## La-Au-Ga compound La₂AuGa₇ [P4̄m2, tetragonal], substitutional Ag impurity at the Au site (Ag_Au), 1 out of 4
DFT (r2SCAN) results
cell parameter a: 4.410 Å
lattice parameter c: 10.47 Å
avg. dopant–NN distance (4 neighbors): 2.616 Å
lattice volume change on a per-atom basis: 0.051 %

## Cu₂HfS₂Se(100) [C2/m, monoclinic], thickness t = 9.2 Å
vdW-DF3-opt2 results
electron affinity χ: 4.01 eV

## SrMg₃SnN₄ (strontium magnesium tin nitride) [Cm, monoclinic], (010) surface, thickness t = 5.2 Å
DFT (r2SCAN) results
remark: doubtful: the gap is so narrow that the bands may be crossed or inverted
computed minimum direct energy gap: 0.098 eV

## NiAs-type AlAs, substitutional Cl impurity at the As site (Cl_As), 1 out of 18
r2SCAN+rVV10 results
substitution energy: -1.16 eV

## Pt-Pd-Ag compound PtPd₅Ag₄ [P4/mmm, tetragonal], (110) surface, thickness t = 7.9 Å
DFT-PBEsol results
vacuum work function: 4.99 eV

## Mg-Sc-Zn-In compound MgScZnIn [F4̄3m, cubic], (110) surface, thickness t = 7.2 Å
DFT (LDA) results
vacuum work function: 3.88 eV

## beta-Cu₃V₂O₈
HISS results
remark: not the ground state; doubtful
computed largest gap near EF: 3.570 eV
experiment: Cu3V2O8 (phase not stated): band gap = 2.0 eV (indirect)

## B₄P₃As [I4̄2m, tetragonal]
hybrid DFT (HSE06) results
harmonic average of the effective mass of holes over crystal directions: 0.265 m_e

## V₆GeSb [Pm3̄, cubic]
v2-sregTM results
D(E) averaged from about 0.4 eV below to about 0.4 eV above EF: 1.134 states/eV per atom

## In5GaP2As4 [P3m1], neutral In-on-P antisite (next to 4 In), 36-atom cell, from the pure elements
MS-PBEl results
remark: doubtful: it includes the strain energy of another functional's geometry
defect formation energy: 2.44 eV

## Pb₃O₄ (lead oxide) [Pbam, orthorhombic], (100) surface, thickness t = 10.2 Å
DFT (LDA) results
electron affinity χ: 5.17 eV

## D022 WNi₃
hybrid DFT (HSE06) results
computed energy band gap: 0.00 eV